CoNi3 (#139) | PBEsol | magnetic moment per atom 0.87 μB per atom [measured: CoNi3 (Fm-3m): saturation moment per atom = 0.9 μB (extrapolated to 0 K and infinite field, magnetic induction)]
CoF6Ga (#148), under uniaxial strain of -0.75% in the [0001] direction | r2SCAN | magnetic moment per atom 0.50 μB per atom
MnCo2PdNi4 (P-4m2) | PBEsol | magnetic moment per atom 1.13 μB per atom
Ni3PdPt2 (#10) | OFR2 | magnetic moment per atom 0.53 μB per atom
CrFe2MnZr2 (#63) | PBEsol | magnetic moment per atom 0.45 μB per atom
CoPtFe5 (R3m) | r2SCAN | magnetic moment per atom 2.38 μB per atom
cobalt pyrovanadate (#15) | HSE12s | magnetic moment per atom 0.55 μB per atom
I6MnRb2 (#225) | HSE06 | magnetic moment per atom 0.34 μB per atom